First-principles data

Q: What does revPBE give for a $\mathrm{Mg_{Ga}}$ center (next to 1 As and 3 Sb) in trigonal Ga$_3$AsSb$_2$ in P3m1, No. 156 (1 in 12) (remark: doubtful: it includes the strain energy of another functional's geometry)?
A: The substitution energy E$_{sub}$ is 0.41 eV.

Q: What does r2SCAN+D3(BJ) give for the (001) surface of In in I4/mmm (20.2 Å film)?
A: The vacuum work function is 4.06 eV.
As measured, In (I4/mmm) has a work function of 4.1 eV.

Q: What does DFT-LDA give for the (001) surface of WMo2 in I4/mmm (14.1 Å film)?
A: The computed bandgap energy is 0.00 eV.

Task: estimate the HSE06@PBE result for a (001)-oriented surface of cassiterite (SnO$_2$) (4.8 Å film).
Answer: computed bandgap energy 2.01 eV
Experimentally, bulk SnO2 (rutile, P42/mnm) has a band gap of 3.6 eV (direct, low temperature).

Q: What does PBE+D3(BJ) give for a (001)-oriented surface of clinopyroxene MgGeO$_3$ in C2/c, No. 15 (7.7 Å film) (remark: doubtful: it includes the strain energy of another functional's geometry)?
A: The surface energy σ is 1.55 J m-2.

Task: estimate the DFT-LDA result for a (111)-oriented surface of 3C-Ag (7.2 Å film).
Answer: computed bandgap energy 0.00 eV
Experimentally, bulk Ag (Fm-3m) has a band gap of 0 eV (a metal, no gap).

Q: What does rVV10 give for a $\mathrm{Sb_{Se}}$ center in orthorhombic WMo$_3$Se$_2$Te$_6$ in Imm2, No. 44 (1 in 4)?
A: The substitution energy E$_{sub}$ is 1.55 eV.

Task: estimate the DFT-LDA result for rhombohedral LaMn$_2$Ge in R-3m, No. 166.
Answer: N(E) within ~0.4 eV of E$_F$ 0.923 states/eV per atom

Q: What does DFT (PBE) give for a neutral $\mathrm{V_{Si}}$ center in rhombohedral ZrSiC$_2$ in R3m, No. 160 (28-atom cell) (remark: doubtful: the moment doesn't fit the electron count, so bands are partly filled on this k-mesh)?
A: The total spin moment per cell is 2.389 Bohr magnetons and the largest atomic spin magnetic moment is 0.146 Bohr magnetons.

Q: What does DFT (PBE) give for a neutral $\mathrm{V_{Ge}}$ center in cubic Ge$_3$N$_4$ in I-43d, No. 220 (28-atom cell) (remark: doubtful)?
A: The largest atomic spin magnetic moment is 0.479 Bohr magnetons.

Q: What does DFT-LDA give for monoclinic Pb$_2$GeSiO$_8$ in C2/m, No. 12?
A: The V/N is 10.9 Å³/atom.

Task: estimate the rev-vdW-DF2 result for triclinic Zr$_4$Se$_5$S$_3$ in P1, No. 1 (remark: doubtful: it includes the strain energy of another functional's geometry).
Answer: ΔH$_f$ -1.42 eV/atom

Q: What does PET-OMat-S (machine-learned potential) give for monoclinic SnCSi$_4$ in P2/c, No. 13?
A: The V/N is 18.2 Å³/atom.

Task: estimate the revPBE+D3 result for a neutral $\mathrm{V_{S}}$ center in trigonal Cd$_2$SSe in P3m1, No. 156 (36-atom cell, from the pure elements) (remark: doubtful: it includes the strain energy of another functional's geometry).
Answer: formation energy E$_f$ 3.12 eV

Q: What does DFT (PBEsol) give for a neutral $\mathrm{Li_{i}}$ center in monoclinic CsKAg$_4$Cl$_4$IBr in Pm, No. 6 (24-atom cell)?
A: The largest displacement of a host atom is 1.434 Å.

Task: estimate the HSEsol result for InGaAl2N4 in Pm.
Answer: computed width of the largest electronic gap close to E$_F$ 2.744 eV and computed gap between the highest occupied and lowest unoccupied levels 2.744 eV